We ran anisotropic Eliashberg theory in PBEsol on Mo2PH (space group P63/mmc) and found that its superconducting temperature by anisotropic Eliashberg theory is 0.0 K.

We ran anisotropic Eliashberg theory in PBEsol on NaCaC2 (space group Imm2) and found that its superconducting temperature by anisotropic Eliashberg theory is 0.0 K.

When antiperovskite Ni3CdN is calculated with anisotropic Eliashberg theory in PBEsol, the superconducting temperature by anisotropic Eliashberg theory is 9.2 K.

We ran anisotropic Eliashberg theory in PBEsol on ReTc intermetallic (space group Pmma) and found that its superconducting temperature by anisotropic Eliashberg theory is 7.8 K.

When Y5GaAl2Si7 (space group P-6m2) is calculated with anisotropic Eliashberg theory in PBEsol, the superconducting temperature by anisotropic Eliashberg theory is 3.4 K.

We ran anisotropic Eliashberg theory in PBEsol on CaLaMg2 intermetallic (space group Fm-3m) and found that its superconducting temperature by anisotropic Eliashberg theory is 0.3 K.

We ran anisotropic Eliashberg theory in PBEsol on Li2Ti4N5 (space group P-3m1) and found that its superconducting temperature by anisotropic Eliashberg theory is 12.2 K.

We ran anisotropic Eliashberg theory in PBEsol on SrRu2B2 (space group I4/mmm) and found that its superconducting temperature by anisotropic Eliashberg theory is 0.2 K.

We ran anisotropic Eliashberg theory in PBEsol on Li2RhIn intermetallic (space group F-43m) and found that its superconducting temperature by anisotropic Eliashberg theory is 0.0 K.

We ran anisotropic Eliashberg theory in PBEsol on LaTh2 intermetallic (space group Immm) and found that its superconducting temperature by anisotropic Eliashberg theory is 4.8 K.

We ran anisotropic Eliashberg theory in PBEsol on ThCd2 intermetallic (space group P6/mmm) and found that its superconducting temperature by anisotropic Eliashberg theory is 1.3 K.

We ran anisotropic Eliashberg theory in PBEsol on φ-AgIn2 (space group I4/mcm) and found that its superconducting temperature by anisotropic Eliashberg theory is 1.5 K. Experimentally, it has a superconducting temperature of 2.4 K.